1. freestanding (100)-oriented Hf0.5Zr0.5O2 thin film 6 cation layers thick, cut from the ferroelectric orthorhombic Pca2_1 phase, polar c axis, alternate Hf and Zr layers, 1 × 2 in-plane cell, bare surfaces, 2 Nd-for-Hf substitution and 1 O vacancy per 51 Å² cell, dopants in the next-to-outermost cation plane at the face that had the lower vacuum level before doping: LDA on r²SCAN+rVV10 geometries (remark: the same calculation in r2SCAN+rVV10 missed its lab check; the doped film is only metastable; the doped film is only metastable with the dopants in the middle) Nd segregation energy relative to the central layer of the film, negative for favorable segregation -0.002 eV per Nd